DFT results

At the WC level, cubic CsRbZnS [F-43m] shows a volume of 30.7 Å³ per atom.
As measured, unstrained SiC (3C, F-43m) has a smallest direct gap of 6.0 eV (298 K). According to MS1, SiC [P-6m2] (-2% uniaxial strain along [0001]) has a calculated smallest direct gap of 2.178 eV.